r²SCAN+rVV10 run on Ca8BiAs5 (I-4) finished: average net Bader charge per Ca atom = 1.39 e, average net Bader charge per Bi atom = -1.55 e, average net Bader charge per As atom = -1.91 e